formula; space group; system; functional; remark; result
Hf3Zr4TiN8; P3m1; C substituting for N (site 2 of 8), 4.17% C; GGA-PBEsol; -; average DOS within approximately ±0.4 eV of the Fermi level 0.270 states/eV per atom
lead tin selenide PbSn5Se6; C2/m; (010) slab, 19.0 Å thin film; r2SCAN+rVV10; -; surface energy γ 0.46 J m-2
B4PAs2Sb; R3m; (11-20) slab, 6.8 Å thin film; GGA-PBEsol; -; surface energy γ 1.46 J m-2
ytterbium silicide Yb3Si5; P31m; Ga on the Si site (3-fold site), sublattice concentration 1/15; r²SCAN; doubtful; substitutional energy 0.28 eV